DFT results

We ran r2SCAN on the recoil ejection of Al from the surface of amorphous Al₂O₃ with fluorine, reconstructed (outward normal kick, Al site with 3 Al-O and 1 Al-F bonds to the surface, 2.74 Å down from the uppermost atom, 1.11 nm² surface cell at 0 K) (remark: a learned potential made the glass) and found that its average Al-O bond length to the surface before the kick is 1.76 Å, its initial length of the Al–F bond to the surface is 1.82 Å, its pre-kick Bader charge of the kicked Al is 2.49 e, its average net atomic charge (Bader) per F atom bonded to it before the recoil is applied is -0.89 e and its average net atomic charge (Bader) per O atom bonded to it before the recoil is applied is -1.64 e.